[r²SCAN-L] orthorhombic Ta4Pd (space group #69): calculated band gap = 0.00 eV
[HSE06 hybrid DFT] MoSi2-type Au2Al (space group #139), tin-for-aluminum substitution, 1 of 16 replaced: mean density of states in a window of roughly ±0.4 eV centred on EF = 0.192 states/eV per atom
[r²SCAN+rVV10] orthorhombic Al6PAs5 (space group #21), tin-for-arsenic substitution (site 1 of 3), 1 of 10 replaced: energy of substitution = 2.74 eV
[AM05] orthorhombic K4Ag2SbBi (space group #38), neutral bismuth-site vacancy, calculated in a cell of 32 atoms (remark: doubtful: the moment doesn't fit the electron count, so bands are partly filled on this k-mesh): net spin magnetic moment per cell = 0.749 Bohr magnetons, highest spin moment of any atom = 0.017 Bohr magnetons
[r2SCAN meta-GGA] triclinic Re2SeTe3 (space group #2), neutral oxygen interstitial, 36-atom supercell, elemental reference states (remark: doubtful: it includes the strain energy of another functional's geometry): E_f = -0.42 eV
[r2SCAN meta-GGA] InPd4Sb3, film, in (010) orientation,, about 11 Å thick, orientation given in the ordered crystal's axes, with arsenic in place of the outermost antimony: work function = 4.98 eV
[PBEsol+D3(BJ)] Bi2S2Se (space group Immm): calculated max. energy gap near EF = 0.683 eV, calculated HOMO-LUMO energy gap ΔEHL = 0.683 eV
[DFT (PBEsol)] PuH2 (space group Fm-3m), neutral C interstitial, 24-atom cell, H-rich (remark: not the ground state; doubtful): E_f = 0.29 eV